First-principles data

With RPBE on rescaled r²SCAN geometries, we obtain for the W_Cu + O_i defect complex in Cu [Fm-3m] (supercell of 108 sites, pair distance 4.11 Å, 1 shared host neighbour, O with 6 neighbouring Cu) (remark: not checked against measurements) a binding energy Eb (positive values indicate an attractive interaction) of 0.079 eV.